Simulation summary

In2AsP(110)/VPt3 interface by r²SCAN => interface energy E_int 0.36 J/m^2
β-Ga2O3(001)/TiCu interface by r²SCAN => interface energy E_int -4.38 J/m^2
β-Ga2O3(100)/WN interface by r²SCAN => interface energy E_int -1.65 J/m^2
YGe on InGaAs2(110) by r²SCAN => interface energy E_int -0.36 J/m^2
ZrCr2 on N-terminated diamond(111) by r²SCAN => interface energy E_int 0.93 J/m^2
SiGe(110)/Mo2N interface by r²SCAN => interface energy E_int 1.27 J/m^2
AlSb(110)/TiGe2 interface by r²SCAN => interface energy E_int 1.15 J/m^2
CdTe(001)/TaNi3 interface by r²SCAN => interface energy E_int 1.24 J/m^2
Si(001)/Er3Si5 interface, with H segregation by r²SCAN => interface energy E_int 0.90 J/m^2
Nb3Sn on CdSe(10-10) by r²SCAN => interface energy E_int 0.68 J/m^2
Si(110)/Pt2Si interface, with Y segregation by r²SCAN => interface energy E_int -0.10 J/m^2
V on BAs(001) by r²SCAN => interface energy E_int 0.56 J/m^2